{"formula": "Hf3Rb4S14", "sg": "C2/c, #15", "xc": "r2SCAN+rVV10", "magnetic moment [μ_B/atom]": 0.0}
{"formula": "Co5MoTi6", "sg": "Immm, #71", "xc": "DFT-r2SCAN", "magnetic moment [μ_B/atom]": 0.3}
{"formula": "TiSb12O20", "sg": "I23, #197", "xc": "r2SCANh", "magnetic moment [μ_B/atom]": 0.0}
{"formula": "ZnHg2MgSe4", "sg": "I-4, #82", "xc": "DFT-r2SCAN", "magnetic moment [μ_B/atom]": 0.0}
{"formula": "PtMg2", "sg": "I4/mcm, #140", "xc": "DFT-r2SCAN", "magnetic moment [μ_B/atom]": 0.0}
{"formula": "SnNa2F6", "sg": "P4_2/mnm, #136", "xc": "r2SCAN0", "magnetic moment [μ_B/atom]": 0.0}
{"formula": "Sb4AsTe7", "sg": "P-3m1", "xc": "optB86b-vdW", "magnetic moment [μ_B/atom]": 0.0}
{"formula": "Fe2NaK3O8", "sg": "P-3m1, #164", "xc": "r2SCAN+U+rVV10", "magnetic moment [μ_B/atom]": 0.0}
{"formula": "LiNbO3-type SnMgO3", "xc": "HSEsol", "magnetic moment [μ_B/atom]": 0.0}
{"formula": "TaTi4C4", "sg": "C2/m, #12", "xc": "DFT-r2SCAN", "magnetic moment [μ_B/atom]": 0.0}
{"formula": "ordered Mg0.5Cd0.5O", "sg": "R-3m, #166", "xc": "HSEsol", "magnetic moment [μ_B/atom]": 0.0}
{"formula": "BiHf", "sg": "Cmcm, #63", "xc": "vdW-DF-cx", "magnetic moment [μ_B/atom]": 0.0}
{"formula": "ordered MoTe1.5Se0.5", "sg": "P3m1, #156", "xc": "rev-vdW-DF2", "magnetic moment [μ_B/atom]": 0.0}
{"formula": "ordered Ge0.125Si0.875", "sg": "P-43m, #215", "xc": "DFT-HSE06", "magnetic moment [μ_B/atom]": 0.0}
{"formula": "In4Ca3O9", "sg": "Cmm2, #35", "xc": "DFT-HSE06", "magnetic moment [μ_B/atom]": 0.0}
{"formula": "Li3Cu2Al3", "sg": "R3m", "xc": "DFT-r2SCAN", "magnetic moment [μ_B/atom]": 0.0}
{"formula": "IrVHf", "sg": "Cmcm, #63", "xc": "DFT-r2SCAN", "magnetic moment [μ_B/atom]": 0.0}
{"formula": "Cr3ScMg2S8", "sg": "R-3m, #166", "xc": "r2SCAN+rVV10", "magnetic moment [μ_B/atom]": 0.0}
{"formula": "ZnSr2Ge2O7", "sg": "P-42_1m, #113", "xc": "DFT-HSE06", "magnetic moment [μ_B/atom]": 0.0}
{"formula": "ScInS3", "sg": "Fddd", "xc": "DFT-r2SCAN", "magnetic moment [μ_B/atom]": 0.0}
{"formula": "BaO3", "sg": "P-42_1m, #113", "xc": "DFT-r2SCAN", "magnetic moment [μ_B/atom]": 0.0}
{"formula": "Zn2GeSiP4", "sg": "I-4, #82", "xc": "DFT-r2SCAN", "magnetic moment [μ_B/atom]": 0.0}
{"formula": "Sc6TeSe3", "sg": "P21/m", "xc": "DFT-PBEsol", "magnetic moment [μ_B/atom]": 0.0}
{"formula": "Ge2Sb2Se5", "sg": "P-3m1, #164", "xc": "r2SCAN+D4", "magnetic moment [μ_B/atom]": 0.0}
{"formula": "Zr2ZnAl3", "sg": "P63/mmc", "xc": "r2SCAN+rVV10", "remark": "the magnetic order is undecided", "magnetic moment [μ_B/atom]": 0.1}
{"formula": "Ga8CoTb2", "sg": "P4/mmm, #123", "xc": "DFT-r2SCAN", "remark": "4f moments left out", "magnetic moment [μ_B/atom]": 0.0}
{"formula": "Sn3NiCa3", "sg": "C2/m, #12", "xc": "DFT (LDA)", "magnetic moment [μ_B/atom]": 0.0}
{"formula": "WInSrNaO6", "sg": "F-43m, #216", "xc": "DFT-HSE06", "magnetic moment [μ_B/atom]": 0.0}
{"formula": "AcGe2", "sg": "I4_1/amd, #141", "xc": "DFT-r2SCAN", "magnetic moment [μ_B/atom]": 0.0}
{"formula": "Al2Pd2La", "sg": "P4/nmm, #129", "xc": "DFT-r2SCAN", "magnetic moment [μ_B/atom]": 0.0}
{"formula": "CuBiS", "sg": "Pnma, #62", "xc": "r2SCAN+rVV10", "magnetic moment [μ_B/atom]": 0.0}
{"formula": "GaCuTeS", "sg": "I2_12_12_1, #24", "xc": "r2SCAN+rVV10", "magnetic moment [μ_B/atom]": 0.0}